First-principles data

When an O atom (neighbours Ga at 1.83 Å (which has 4 O), Zn at 2.11 Å (5 O), In at 2.24 Å (6 O), In at 2.33 Å (6 O)) in amorphous InGaZnO4 quenched at 3 K/ps (sample 6, generated by quenching, no defect introduced, smeared by 1 eV, energy axis anchored to the peak position measured for ZnO) is calculated with r2SCAN with a full core hole (remark: not checked against measurements; a learned potential made the glass), the peak cross-section of the O K-edge absorption (1st of 3 peaks) is 1.24 Mb, the peak cross-section of the O K-edge absorption (2nd of 3 peaks) is 0.96 Mb and the peak cross-section of the O K-edge absorption (3rd of 3 peaks) is 0.31 Mb. We ran LAK with a full core hole on r2SCAN geometries on an O atom (neighbours Ga at 1.85 Å (which has 4 O), Zn at 2.02 Å (4 O), Zn at 2.07 Å (4 O), Zn at 2.15 Å (5 O)) in amorphous gallium-zinc oxide (1:2 Ga:Zn) (sample 3, generated by quenching, no defect introduced, smeared by 1 eV, energy axis anchored to the peak position measured for ZnO) (remark: not checked against measurements; a learned potential made the glass) and found that its peak cross-section of the O K-edge absorption (1st of 4 peaks) is 1.29 Mb, its peak cross-section of the O K-edge absorption (2nd of 4 peaks) is 1.00 Mb, its peak cross-section of the O K-edge absorption (3rd of 4 peaks) is 0.46 Mb and its peak cross-section of the O K-edge absorption (4th of 4 peaks) is 0.42 Mb.